First-principles data

OFR2 run on tetragonal ordered In0.75Ga0.25Lu [P4/mmm, #123] finished: density of electronic states g(E) within roughly 0.2 eV on either side of the Fermi level = 0.678 states/eV per atom